Computed values

Task: estimate the PBEsol result for orthorhombic Hf2ZrVN4 [Pmm2, orthorhombic].
Answer: volume 10.8 Å³/atom

Q: What does PBEsol give for hexagonal lanthanum fluorosulfide [P63/mmc, hexagonal]?
A: The energy relative to the P4/nmm structure is 32.17 meV/atom.